| formula | case | method | remark | result |
|---|---|---|---|---|
| clean Si(001)-(2×1) capped with a single atomic layer of Ge | neutral Bi atom on Si's site, 2.36 nm² surface cell | RPBE//r2SCAN+rVV10 | r2SCAN+rVV10 missed its lab check; may include the trapping of the dopant's carrier; the reference's carrier lies at the surface, so it depends on that one's depth | ΔE(9→2), negative when favorable -0.97 eV; ΔE(9→3) between dimer rows, negative when favorable -0.46 eV; E_seg, 9th → 3rd layer, under a dimer row (negative if favorable) -0.25 eV; E_seg, 9th → 4th layer, between dimer rows (negative if favorable) -0.39 eV; segregation energy from the ninth to the fourth atomic layer (under a dimer row), negative if favourable -0.22 eV; segregation energy from the ninth to the sixth atomic layer, negative if favourable -0.14 eV |
| clean 2×1 reconstruction of Si(001), using a four-dimer slab cell | neutral Al atom on Si's site, 1.18 nm² surface cell | r2SCAN+rVV10 | this method missed its lab check; includes a rearrangement of the surface; may include the trapping of the dopant's carrier | ΔE(9→2), negative when favorable -0.70 eV |
| clean Si(001)-(2×1) capped with a single atomic layer of Sb | neutral Bi atom on Si's site, 2.36 nm² surface cell | rev-vdW-DF2//r2SCAN+rVV10 | r2SCAN+rVV10 missed its lab check; includes a rearrangement of the surface | ΔE(9→2), negative when favorable -0.60 eV; E_seg, 9th → 3rd layer, under a dimer row (negative if favorable) 0.18 eV; segregation energy from the ninth to the fourth atomic layer (under a dimer row), negative if favourable 0.14 eV |
| diamond(001)-(2×1):H | neutral Al atom on C's site, 1.01 nm² surface cell | rev-vdW-DF2//r2SCAN+rVV10 | r2SCAN+rVV10 missed its lab check | ΔE(9→2), negative when favorable -3.31 eV; ΔE(9→3) between dimer rows, negative when favorable -2.35 eV; E_seg, 9th → 4th layer, between dimer rows (negative if favorable) -1.36 eV; segregation energy from the ninth to the fourth atomic layer (under a dimer row), negative if favourable 0.99 eV; segregation energy from the ninth to the sixth atomic layer, negative if favourable -0.03 eV; energy of segregation from the ninth to the first atomic layer, with the H of that site evolved as ½ H2 gas, negative when favourable -3.92 eV |
| clean silicon (001) 2×1 surface under an equibiaxial in-plane strain of +1.5% | neutral S atom on Si's site, 2.44 nm² surface cell | HSE06-D3(BJ)//r2SCAN+rVV10 | r2SCAN+rVV10 missed its lab check; includes a rearrangement of the surface; its electronic state is in doubt; may include the trapping of the dopant's carrier; the reference's carrier lies at the surface, so it depends on that one's depth | ΔE(9→2), negative when favorable -1.26 eV; ΔE(9→3) between dimer rows, negative when favorable -0.32 eV; segregation energy from the ninth to the fourth atomic layer (under a dimer row), negative if favourable -1.73 eV |
| clean Si(001)-2×1 | neutral C atom on Si's site, 2.36 nm² cell | rev-vdW-DF2//r2SCAN+rVV10 | r2SCAN+rVV10 missed its lab check | ΔE(9→2), negative when favorable -0.23 eV |
| clean silicon (001) 2×1 surface under an equibiaxial in-plane strain of −1.5% | neutral Ga atom on Si's site, 2.29 nm² surface cell | RPBE//r2SCAN+rVV10 | r2SCAN+rVV10 missed its lab check; includes a rearrangement of the surface; may include the trapping of the dopant's carrier | ΔE(9→2), negative when favorable -0.42 eV |